DFT results

Formula & System & Theory & Remark & Electron barrier (interface that the polarization points away from) [eV] & Electron barrier (interface that the polarization points toward) [eV] & Hole barrier (interface that the polarization points away from) [eV] & Hole barrier (interface that the polarization points toward) [eV] \\
\hline
MFM capacitor at V = 0 (film: Pca21 Hf$_{0.5}$Zr$_{0.5}$O$_2$ (001), both electrodes: Rh (111)) & 8 cation layers thick, ordered alloy, fcc Rh strained to match the film, abrupt interfaces, single domain, polarization relative to cubic fluorite & r2SCAN+rVV10 & the same calculation in HSE06 missed its lab check; the electrode is strained by up to 5.4% & 2.34 & 2.59 & 2.28 & 2.03 \\
Ag(001)/P4mm-KNbO$_3$(001)/Ag(001) junction in short circuit & single-domain slab of 16 cation layers, bottom plane NbO$_2$, top plane KO, fcc Ag constrained to the slab's in-plane lattice, abrupt contacts, initially downward polarization spontaneously reversed to upward & r2SCAN+rVV10 & the same calculation in HSE06 missed its lab check; sensitive to the k-mesh; carriers spilled into the film in r2SCAN+rVV10, so barriers and fields reflect a pinned band edge, not the interface & -0.60 & 0.62 & 2.59 & 1.37 \\
WZ GaN(0001) between N-terminated WN(0001) plates with no voltage across them & 8 cation layers thick, NiAs-type WN strained to match the film, abrupt interfaces, single domain & PBEsol in Quantum ESPRESSO on r2SCAN+rVV10 geometries & the same calculation in HSE06 missed its lab check; an electrode reconstructed; in GaN, electron barriers came out too high and hole barriers too low & 1.23 & 1.31 & 0.71 & 0.63 \\
tetragonal (P4mm) BaTiO$_3$(001) sandwiched between SrO-terminated SrRuO$_3$(001) electrodes under short-circuit conditions & 17 cation planes thick, ending in TiO2, cubic perovskite SrRuO3 strained to fit the film, abrupt single-domain model, with Al in place of all the outermost cations at its top interface, polarized toward the top interface & r2SCAN+rVV10 & the same calculation in HSE06 missed its lab check; sensitive to spin & 1.30 & 1.34 & 0.92 & 0.89 \\
shorted MIM capacitor with a wurtzite Al$_{0.67}$Sc$_{0.33}$N(0001) dielectric and Pt(111) electrodes & 8 cation planes thick, ordered alloy with zigzag chains of the rarer cation, fcc Pt strained to fit the film, single domain, with 1 N added for each outermost cation at its top interface, polarized toward the top interface & PBEsol with a finer k-mesh on r2SCAN+rVV10 geometries & the same calculation in HSE06 missed its lab check & 1.45 & 1.43 & 1.30 & 1.31 \\
MFM capacitor at V = 0 (film: Pca21 Hf$_{0.5}$Zr$_{0.5}$O$_2$ (111), both electrodes: Ru (0001)) & 6 cation planes thick, ordered alloy, at -1% biaxial strain, hcp Ru strained to fit the film, abrupt single-domain model, polarization counted from cubic fluorite & PBEsol on r2SCAN+rVV10 geometries & the same calculation in HSE06 missed its lab check & 1.55 & 1.76 & 2.49 & 2.29 \\
MFM capacitor at V = 0 (film: Pca21 Hf$_{0.5}$Zr$_{0.5}$O$_2$ (001), both electrodes: Mo (110)) & 8 cation planes thick, ordered alloy, bcc Mo strained to fit the film, abrupt single-domain model, polarization counted from cubic fluorite, with 1/2 O removed and 1/2 F added for each outermost cation at its top interface, polarized toward the top interface & PBEsol with a finer k-mesh on r2SCAN+rVV10 geometries & the same calculation in HSE06 missed its lab check & 1.43 & 1.28 & 2.61 & 2.76 \\
orthorhombic (Pca2_1) Hf$_{0.5}$Zr$_{0.5}$O$_2$(001) ferroelectric capacitor with Ti-terminated TiN(111) electrodes at zero bias & 8 cation layers, ordered alloy, rock-salt TiN strained to match the film, abrupt interfaces, single domain, polarization referenced to cubic fluorite & PBEsol on r2SCAN+rVV10 geometries & the same calculation in HSE06 missed its lab check; the film became distorted at an interface & 0.70 & 0.44 & 3.31 & 3.57 \\
tetragonal (P4mm) PbTiO$_3$(001) sandwiched between SrO-terminated SrRuO$_3$(001) electrodes under short-circuit conditions & 17 cation layers, TiO$_2$-terminated, -3% biaxial strain, cubic perovskite SrRuO$_3$ strained to match the film, abrupt interfaces, single domain & TASK on r2SCAN+rVV10 geometries & the same calculation in HSE06 missed its lab check; sensitive to spin; carriers spilled into the film in r2SCAN+rVV10, so barriers and fields reflect a pinned band edge, not the interface & 2.61 & -0.58 & -0.07 & 3.12 \\
a shorted capacitor of polar (Pca21) ZrO2 (001) between IrAl(110) electrodes & 8 cation planes thick, CsCl-type IrAl strained to fit the film, abrupt single-domain model, polarization counted from cubic fluorite & PBEsol with a finer k-mesh on r2SCAN+rVV10 geometries & the same calculation in HSE06 missed its lab check; sensitive to the k-mesh & 1.66 & 1.69 & 2.20 & 2.16 \\
zero-bias junction of w-Al$_{0.67}$Sc$_{0.33}$N(0001) with Ti-terminated TiN(111) on both sides & 8 cation planes thick, ordered alloy with zigzag chains of the rarer cation, rock-salt TiN strained to fit the film, single domain, with 1/3 N added for each outermost cation at its top interface, polarized toward the top interface & TASK on r2SCAN+rVV10 geometries & the same calculation in HSE06 missed its lab check; the electrode is strained by up to 5.6% & 0.91 & 1.99 & 3.10 & 2.02 \\
Rh(001)/P4mm-BaTiO$_3$(001)/Rh(001) junction in short circuit & 17 cation planes thick, ending in BaO, fcc Rh strained to fit the film, abrupt single-domain model & LDA on r2SCAN+rVV10 geometries & the same calculation in HSE06 missed its lab check; a band edge may be pinned at the Fermi level & 0.19 & 0.50 & 1.60 & 1.28 \\
zero-bias junction of w-AlN(0001) with Ni-terminated NiSi$_2$(001) on both sides & t = 8 cation planes, NiSi$_2$ (C1, fluorite) strained to film, abrupt, single-domain & r2SCAN+rVV10 & the same calculation in HSE06 missed its lab check; an electrode reconstructed & 2.92 & 2.19 & 1.99 & 2.71 \\
MFM capacitor at V = 0 (film: Pca21 Hf$_{0.5}$Zr$_{0.5}$O$_2$ (001), both electrodes: W (110)) & 8 cation planes thick, ordered alloy, bcc W strained to fit the film, abrupt single-domain model, polarization counted from cubic fluorite, with Ta in place of all the outermost cations and 1/2 O added for each outermost cation at its top interface, polarized away from the top interface & RPBE on r2SCAN+rVV10 geometries & the same calculation in HSE06 missed its lab check & 1.73 & 1.77 & 2.47 & 2.43 \\
a shorted capacitor of polar (Pca21) HfO2 (001) between Nb-ended NbN(111) electrodes & 8 cation planes thick, rock-salt NbN strained to fit the film, abrupt single-domain model, polarization counted from cubic fluorite & r2SCAN+rVV10 & the same calculation in HSE06 missed its lab check & 1.40 & 2.04 & 3.61 & 2.97 \\
zero-bias junction of w-ZnO(0001) with Nb-terminated NbN(111) on both sides & B1-phase NbN strained in plane to the film's lattice parameters, 8 cation layers in the film, monodomain & r2SCAN+rVV10 & the same calculation in HSE06 missed its lab check; an interface reacted; carriers spilled into the film in r2SCAN+rVV10, so barriers and fields reflect a pinned band edge, not the interface & -1.01 & -0.01 & 2.20 & 1.19 \\
zero-bias junction of w-Al$_{0.67}$Sc$_{0.33}$N(0001) with C-terminated TiC(111) on both sides & monodomain film with 8 cation planes, chemically ordered with the minority cation in zigzag chains, lattice mismatch taken up by straining the rocksalt TiC & LDA on r2SCAN+rVV10 geometries & the same calculation in HSE06 missed its lab check; the electrode is strained by up to 7.1%; an electrode reconstructed; an interface reacted; a band edge is near the Fermi level in r2SCAN+rVV10, so carriers may spill into the film & 2.44 & 1.08 & -0.08 & 1.28 \\
shorted MIM capacitor with a wurtzite AlN(0001) dielectric and Pt(110) electrodes & ferroelectric: 8 cation layers, single domain, electrodes: FCC Pt strained to the ferroelectric, interfaces: abrupt & RPBE on r2SCAN+rVV10 geometries & the same calculation in HSE06 missed its lab check; an electrode reconstructed & 3.11 & 2.97 & 1.22 & 1.36 \\
orthorhombic (Pca2_1) ZrO$_2$(001) ferroelectric capacitor with O-terminated RuO$_2$(100) electrodes at zero bias & 8 cation planes thick, rutile RuO2 strained to fit the film, abrupt single-domain model, polarization counted from cubic fluorite, polarity named as it started & r2SCAN+rVV10 & the same calculation in HSE06 missed its lab check; the film's middle turned into the tetragonal phase; an electrode reconstructed; sensitive to spin & 2.75 & 2.81 & 1.88 & 1.82 \\
a shorted capacitor of polar (Pca21) ZrO2 (111) between Al(111) electrodes & 6 cation planes thick, fcc Al strained to fit the film, abrupt single-domain model, polarization counted from cubic fluorite & r2SCAN+rVV10 & the same calculation in HSE06 missed its lab check & 0.88 & 0.99 & 3.53 & 3.41 \\
a shorted capacitor of tetragonal (P4mm) PbTiO3 (001) between TiN(001) electrodes & 16 cation planes thick, ending in TiO2 below and PbO above, rock-salt TiN strained to fit the film, abrupt single-domain model, polarized toward the top interface & HSE06 band edges on the r2SCAN+rVV10 line-up & this method missed its lab check; the electrode is strained by up to 8.1%; sensitive to the k-mesh; carriers spilled into the film in r2SCAN+rVV10, so barriers and fields reflect a pinned band edge, not the interface & 0.42 & 0.26 & 2.50 & 2.67 \\
a shorted capacitor of tetragonal (P4mm) KNbO3 (001) between RuO2-ended SrRuO3(001) electrodes & 17 cation planes thick, ending in KO, cubic perovskite SrRuO3 strained to fit the film, abrupt single-domain model & TASK on r2SCAN+rVV10 geometries & the same calculation in HSE06 missed its lab check; sensitive to spin & 1.49 & 0.51 & 0.95 & 1.93 \\
zero-bias junction of w-AlN(0001) with Hf-terminated HfN(111) on both sides & MFM stack with abrupt interfaces, single-domain FE of 8 cation layers, rock-salt-phase HfN strained to the FE lattice & TASK on r2SCAN+rVV10 geometries & the same calculation in HSE06 missed its lab check & 1.27 & 3.00 & 4.78 & 3.05 \\
Pca2_1 Hf$_{0.5}$Zr$_{0.5}$O$_2$(001) ferroelectric capacitor with CoAl(110) top and bottom electrodes in short circuit & 8 cation layers, ordered cation arrangement, CsCl-type CoAl pseudomorphic to the film, single ferroelectric domain, abrupt junctions, P relative to centrosymmetric cubic fluorite & LDA on r2SCAN+rVV10 geometries & the same calculation in HSE06 missed its lab check; the electrode is strained by up to 6.9%; sensitive to spin & 1.11 & 1.88 & 2.90 & 2.13 \\
MFM capacitor at V = 0 (film: Pca21 ZrO$_2$ (001), both electrodes: Nb (110)) & 8 cation layers thick, bcc Nb strained to match the film, single domain with abrupt interfaces, polarization relative to cubic fluorite & HSE06 band edges on the r2SCAN+rVV10 line-up & this method missed its lab check & 1.39 & 1.08 & 4.18 & 4.49 \\
Ir(001)/P4mm-BaTiO$_3$(001)/Ir(001) junction in short circuit & 16 cation planes thick, ending in TiO2 below and BaO above, fcc Ir strained to fit the film, abrupt single-domain model, polarized toward the top interface & RPBE on r2SCAN+rVV10 geometries & the same calculation in HSE06 missed its lab check & 0.34 & 0.81 & 1.57 & 1.10 \\
a shorted capacitor of polar (Pca21) Hf0.5Zr0.5O2 (001) between Si-ended MoSi2(001) electrodes & 8 cation planes thick, ordered alloy, tetragonal MoSi2 strained to fit the film, abrupt single-domain model, polarization counted from cubic fluorite & PBEsol with a finer k-mesh on r2SCAN+rVV10 geometries & the same calculation in HSE06 missed its lab check & 1.29 & 1.94 & 2.77 & 2.13 \\
Al(001)/P4mm-KNbO$_3$(001)/Al(001) junction in short circuit & 16 cation planes thick, ending in NbO2 below and KO above, fcc Al strained to fit the film, abrupt single-domain model, polarized away from the top interface & TASK on r2SCAN+rVV10 geometries & the same calculation in HSE06 missed its lab check; an electrode reconstructed; sensitive to the k-mesh; carriers spilled into the film in r2SCAN+rVV10, so barriers and fields reflect a pinned band edge, not the interface & 0.02 & -0.46 & 2.41 & 2.90 \\
a shorted capacitor of wurtzite GaN (0001) between O-ended IrO2(101) electrodes & 8 cation planes thick, rutile IrO2 strained to fit the film, single domain & spin-polarized r2SCAN+rVV10 on geometries relaxed without spin & the same calculation in HSE06 missed its lab check; the electrode is strained by up to 5.6%; an interface reacted; in GaN, electron barriers came out too high and hole barriers too low & 0.82 & 1.45 & 1.50 & 0.87 \\
tetragonal (P4mm) BaTiO$_3$(001) sandwiched between MoO$_2$-terminated SrMoO$_3$(001) electrodes under short-circuit conditions & 17-cation-layer film, BaO termination, SrMoO$_3$ (cubic perovskite) strained to the film lattice, abrupt monodomain model & PBEsol on r2SCAN+rVV10 geometries & the same calculation in HSE06 missed its lab check; carriers spilled into the film in r2SCAN+rVV10, so barriers and fields reflect a pinned band edge, not the interface & 0.16 & -0.34 & 1.65 & 2.15 \\
MFM capacitor at V = 0 (film: Pca21 HfO$_2$ (001), both electrodes: Ta (110)) & 8 cation layers thick, bcc Ta strained to match the film, single domain with abrupt interfaces, polarization relative to cubic fluorite & LDA on r2SCAN+rVV10 geometries & the same calculation in HSE06 missed its lab check & 1.11 & 1.56 & 3.22 & 2.78 \\
shorted capacitor of (0001)-oriented wurtzite-type Al$_{0.67}$Sc$_{0.33}$N with (001)-oriented, SrO-terminated SrNbO$_3$ electrodes & 8 cation planes thick, ordered alloy with zigzag chains of the rarer cation, cubic perovskite SrNbO3 strained to fit the film, abrupt single-domain model & HSE06 band edges on the r2SCAN+rVV10 line-up & this method missed its lab check; an electrode reconstructed; carriers spilled into the film in r2SCAN+rVV10, so barriers and fields reflect a pinned band edge, not the interface & 1.73 & -0.65 & 1.60 & 3.98 \\